With GGA-PBEsol, we obtain for the Hf_Zr defect in CN2Nb2Zr (C2/m) (site fraction 1/5) a ΔE_sub of -0.14 eV. With SevenNet-0+D3(BJ) (machine-learned potential), we obtain for the Te_Sb defect (site 5 of 5) in Al4As3Ga4Sb5 (P1) (site fraction 1/10) a ΔE_sub of -0.33 eV.